First-principles data

According to r2SCAN+rVV10, Ni2BiS in Pmma (remark: elastically unstable) has an elastic constant (C11) of 118 GPa, an elastic constant (C12) of 46.2 GPa, an elastic constant (C13) of 21.1 GPa, an elastic constant (C22) of 151 GPa, an elastic constant (C23) of 31.7 GPa and an elastic constant (C33) of 49.1 GPa.